DFT results

crystal & space group & functional & density ρ [g cm⁻³] & signed distance to the hull of all other phases (positive above) [meV atom⁻¹] & cohesive energy [eV per atom] & DOS(E$_F$) [per eV per atom] \\
\hline
CrTe & Fm-3m & r²SCAN & 6.33 & 46 & 3.24 & 0.37 \\